Calculations on the (11-20) facet of CaCu<sub>2</sub>Ge<sub>2</sub>Y (P-3m1, no. 164) (t<sub>film</sub> = 6.3 Å) with PBEsol yield a specific surface energy of 1.49 J m-2.
Calculations on the (110) surface of Rh5CoAl4 (P4/mmm) (4.2 Å film) with PBEsol yield a specific surface energy of 2.25 J m-2.
Calculations on the (110) facet of Mo<sub>5</sub>Ta<sub>4</sub> (I4/mmm, no. 139) (t<sub>film</sub> = 6.8 Å) with HSE06 (remark: doubtful: it includes the strain energy of another functional's geometry) yield a specific surface energy of 3.06 J m-2.
Calculations on the (010) facet of Ge<sub>2</sub>NiZr<sub>2</sub> (C2/m, no. 12) (t<sub>film</sub> = 7.9 Å) with PBEsol yield a specific surface energy of 2.26 J m-2.
With HISS, we obtain for the (110) facet of KNaPdSe<sub>2</sub> (Cmc2<sub>1</sub>, no. 36) (t<sub>film</sub> = 7.1 Å) (remark: doubtful: it includes the strain energy of another functional's geometry) a specific surface energy of 0.79 J m-2.
Calculations on the (001) facet of CrTa<sub>2</sub> (I4/mmm, no. 139) (t<sub>film</sub> = 14.5 Å) with PBEsol yield a specific surface energy of 2.80 J m-2.
Calculations on the (010) facet of NbPd<sub>2</sub>Si<sub>2</sub>W (P2<sub>1</sub>/m, no. 11) (t<sub>film</sub> = 3.7 Å) with HSE06 (remark: doubtful: it includes the strain energy of another functional's geometry) yield a specific surface energy of 2.13 J m-2.
With r2SCAN, we obtain for the (001) facet of Ni<sub>7</sub>Pt<sub>5</sub> (C2/m, no. 12) (t<sub>film</sub> = 16.4 Å) (remark: doubtful) a specific surface energy of 2.37 J m-2.
With PBEsol, we obtain for the (010) facet of Cu<sub>5</sub>MgSc<sub>6</sub> (Cmmm, no. 65) (t<sub>film</sub> = 20.8 Å) a specific surface energy of 1.36 J m-2.
Calculations on the (010) surface of SrPdNiGa5 (Imm2) (10.7 Å film) with PET-OMat-S (machine-learned potential) yield a specific surface energy of 0.83 J m-2.
With PBEsol, we obtain for the (101) surface of Nb4BSi (P4/mcc) (7.6 Å film) a specific surface energy of 2.92 J m-2.
With GAM, we obtain for the (001) surface of V2Pt (I4/mmm) (11.8 Å film) (remark: doubtful: it includes the strain energy of another functional's geometry) a specific surface energy of 3.67 J m-2.
With LDA, we obtain for the (311) facet of L12 MnPt<sub>3</sub> (t<sub>film</sub> = 5.8 Å) (remark: doubtful: it includes the strain energy of another functional's geometry) a specific surface energy of 2.84 J m-2.
Calculations on the (311) facet of L12 Ag<sub>3</sub>In (t<sub>film</sub> = 5.0 Å) with r2SCAN yield a specific surface energy of 0.82 J m-2.
Calculations on the (100) facet of Ag<sub>2</sub>CuInSe<sub>4</sub> (I-42m, no. 121) (t<sub>film</sub> = 7.1 Å) with r2SCAN+SOC (remark: doubtful: it includes the strain energy of another functional's geometry) yield a specific surface energy of 0.19 J m-2.
With r2SCAN, we obtain for the (100) facet of MoW<sub>6</sub> (Fmmm, no. 69) (t<sub>film</sub> = 7.9 Å) a specific surface energy of 4.09 J m-2.
Calculations on the (11-20) facet of CdSe<sub>3</sub>TeZn<sub>3</sub> (P3m1, no. 156) (t<sub>film</sub> = 8.2 Å) with PET-OMat-S (machine-learned potential) yield a specific surface energy of 0.12 J m-2.
With HSE06, we obtain for the (100) facet of Sb<sub>2</sub>Sc<sub>2</sub>YZr (I4mm, no. 107) (t<sub>film</sub> = 6.2 Å) (remark: doubtful: it includes the strain energy of another functional's geometry) a specific surface energy of 1.19 J m-2.
Calculations on the (311) facet of MoNb (Fd-3m, no. 227) (t<sub>film</sub> = 7.7 Å) with PET-OMat-S (machine-learned potential) yield a specific surface energy of 2.75 J m-2.
Calculations on the (010) facet of Ba<sub>3</sub>Ge<sub>2</sub>In<sub>4</sub> (C2/m, no. 12) (t<sub>film</sub> = 7.1 Å) with PBEsol yield a specific surface energy of 0.71 J m-2.
Calculations on the (11-20) facet of CaLaPTe (R3m, no. 160) (t<sub>film</sub> = 6.5 Å) with HSE12 (remark: doubtful: it includes the strain energy of another functional's geometry) yield a specific surface energy of 0.99 J m-2.
Calculations on the (100) facet of CaHf<sub>2</sub>Ir<sub>2</sub> (I4/mmm, no. 139) (t<sub>film</sub> = 8.8 Å) with PBEsol yield a specific surface energy of 1.69 J m-2.
Calculations on the (001) surface of Ru2Rh3Pt4 (C2/m) (11.6 Å film) with HISS (remark: doubtful: it includes the strain energy of another functional's geometry) yield a specific surface energy of 2.18 J m-2.
With PBEsol, we obtain for the (110) facet of platinum digermanide (Fm-3m, no. 225) (t<sub>film</sub> = 10.6 Å) a specific surface energy of 0.88 J m-2.
Calculations on the (010) surface of SnGe4C (Cm) (5.7 Å film) with PET-OMAD-S (machine-learned potential) yield a specific surface energy of 0.87 J m-2.
Calculations on the (110) facet of Cu<sub>2</sub>HfIn (Fm-3m, no. 225) (t<sub>film</sub> = 6.7 Å) with r2SCAN yield a specific surface energy of 1.60 J m-2.
With WC, we obtain for the (001) facet of Mo<sub>2</sub>Pd<sub>6</sub>Pt (C2/m, no. 12) (t<sub>film</sub> = 11.6 Å) (remark: doubtful: it includes the strain energy of another functional's geometry) a specific surface energy of 2.73 J m-2.
Calculations on the (110) facet of Ba<sub>4</sub>Bi<sub>2</sub>S (C2/m, no. 12) (t<sub>film</sub> = 8.9 Å) with PET-OMat-S+D3(BJ) (machine-learned potential) yield a specific surface energy of 0.48 J m-2.
Calculations on the (010) facet of AgAl<sub>5</sub>TiW<sub>2</sub> (Fmm2, no. 42) (t<sub>film</sub> = 6.7 Å) with SG4 (remark: doubtful: it includes the strain energy of another functional's geometry) yield a specific surface energy of 2.00 J m-2.
Calculations on the (010) facet of orthorhombic dichromium boride (t<sub>film</sub> = 3.6 Å) with PET-OMat-S (machine-learned potential) yield a specific surface energy of 3.42 J m-2.
With MACE-MPA-0 (machine-learned potential), we obtain for the (311) facet of L12 Ir<sub>3</sub>V (t<sub>film</sub> = 4.6 Å) a specific surface energy of 2.91 J m-2.
Calculations on the (010) facet of Co<sub>2</sub>Cr (Cmcm, no. 63) (t<sub>film</sub> = 6.4 Å) with optB86b-vdW+SOC (remark: doubtful: it includes the strain energy of another functional's geometry) yield a specific surface energy of 3.46 J m-2.